We ran finite-field PBEsol on those unreacted O-H bonds that were held in place (2 per cell) around the step O-H* + MoO2Cl2 → O-MoO2Cl* + HCl on silicon (100)-(2×1) surface with one OH group and one hydrogen atom per dimer and the groups lined up on one side of the row (1.2 nm² cell) (remark: not checked against measurements; the product may have lower forms; each bond is taken as a local mode) and found that its combined infrared band strength of their stretches following the step, for polarisation normal to the surface is 27 km/mol.

We ran finite-field PBEsol on those unreacted O-H bonds that were held in place (5 per cell) around the step O-H* + InMe3 → O-InMe2* + CH4 on Q³ α-cristobalite SiO$_2$(101) surface (4.9 SiOH nm⁻²) (1.6 nm² cell) (remark: not checked against measurements; the product may have lower forms; each bond is taken as a local mode) and found that its combined infrared band strength of their stretches following the step, for polarisation normal to the surface is 27 km/mol.

When those unreacted O-H bonds that were held in place (14 per cell) around the step O-H* + MoF6 → O-MoF5* + HF on hydroxylated α-Al2O3(0001), with 15.3 bridging OH per nm² (1.4 nm² cell) is calculated with finite-field PBEsol (remark: not checked against measurements; each bond is taken as a local mode), the total infrared stretching intensity before the reaction step, polarised perpendicular to the surface is 72 km/mol.